r2SCAN predicts that CmFe2AsN (Cmcm) has a n(As 4s) per atom summed over filled states of 1.5, a band center ε_4s − E_F of occupied As states of -12.60 eV, a n(As 4p) per atom summed over filled states of 3.9, a band center ε_4p − E_F of occupied As states of -4.74 eV, a n(N 2p) per atom summed over filled states of 4.2 and a band center ε_2p − E_F of occupied N states of -4.23 eV.

r2SCAN+rVV10 predicts that CsCeScS5 (Cmcm) has a n(S 3p) per atom summed over filled states of 4.6 and an occupied S 3p band center relative to the valence band maximum of -2.18 eV.

r2SCAN+rVV10 predicts that EuSnBr4 (R-3m) has a n(Br 4p) per atom summed over filled states of 5.3 and a band center ε_4p − E_F of occupied Br states of -4.54 eV.

r2SCAN gives Li4Gd3Pb4 (Immm) a n(Pb 6p) per atom summed over filled states of 3.3 and a band center ε_6p − E_F of occupied Pb states of -1.70 eV.

r2SCAN predicts that Li2Ca3N6 (Pmma) has a n(N 2p) per atom summed over filled states of 3.9 and a band center ε_2p − E_F of occupied N states of -5.34 eV.

r2SCAN gives SrTiAsF (P4/nmm) a n(F 2p) per atom summed over filled states of 5.8 and a band center ε_2p − E_F of occupied F states of -6.64 eV.

r2SCAN+rVV10 predicts that In3Ga2Bi4 (C2/m) has a n(Bi 6s) per atom summed over filled states of 1.7, a band center ε_6s − E_F of occupied Bi states of -10.72 eV, a n(Bi 6p) per atom summed over filled states of 3.1 and a band center ε_6p − E_F of occupied Bi states of -2.80 eV.

r2SCAN+rVV10 predicts that BiCO3 (R-3m) has a n(O 2p) per atom summed over filled states of 4.7 and an occupied O 2p band center relative to the valence band maximum of -4.45 eV.

r2SCAN predicts that Hf2NiPt (Amm2) has a n(Hf 5d) per atom summed over filled states of 3.0, a band center ε_5d − E_F of occupied Hf states of -2.69 eV, a n(Ni 3d) per atom summed over filled states of 8.8, a band center ε_3d − E_F of occupied Ni states of -2.22 eV, a n(Pt 5d) per atom summed over filled states of 8.8 and a band center ε_5d − E_F of occupied Pt states of -4.54 eV.

r2SCAN predicts that RaGa2As2O7 (R32) has a n(Ga 4s) per atom summed over filled states of 0.5, an occupied Ga 4s band center relative to the valence band maximum of -6.06 eV, a n(Ga 4p) per atom summed over filled states of 0.8, an occupied Ga 4p band center relative to the valence band maximum of -3.58 eV, a n(As 4s) per atom summed over filled states of 1.3 and an occupied As 4s band center relative to the valence band maximum of -6.53 eV.

r2SCAN gives Ba2AgIn2 (C2/m) a n(In 5p) per atom summed over filled states of 2.8 and a band center ε_5p − E_F of occupied In states of -1.37 eV.

r2SCAN+U predicts that sillenite Bi12CrO20 has a n(O 2p) per atom summed over filled states of 5.0 and an occupied O 2p band center relative to the valence band maximum of -3.62 eV.

r2SCAN predicts that K4Nb2Si8O23 (P-1) has a n(K 3p) per atom summed over filled states of 6.0, an occupied K 3p band center relative to the valence band maximum of -11.20 eV, a n(Nb 4d) per atom summed over filled states of 2.5, an occupied Nb 4d band center relative to the valence band maximum of -3.13 eV, a n(Si 3p) per atom summed over filled states of 0.9 and an occupied Si 3p band center relative to the valence band maximum of -4.63 eV.

r2SCAN+rVV10 predicts that ordered Ga0.75Al0.25Sb (P-43m) has a n(Sb 5p) per atom summed over filled states of 3.4 and an occupied Sb 5p band center relative to the valence band maximum of -2.91 eV.

r2SCAN predicts that Hf2CuZn3 (Pmm2) has a n(Hf 5d) per atom summed over filled states of 3.6, a band center ε_5d − E_F of occupied Hf states of -2.10 eV, a n(Cu 3d) per atom summed over filled states of 9.7, a band center ε_3d − E_F of occupied Cu states of -3.38 eV, a n(Zn 3d) per atom summed over filled states of 9.9 and a band center ε_3d − E_F of occupied Zn states of -7.33 eV.

r2SCAN predicts that MnPt2Ga2 (Pmmn) has a n(Ga 4p) per atom summed over filled states of 2.2 and a band center ε_4p − E_F of occupied Ga states of -4.00 eV.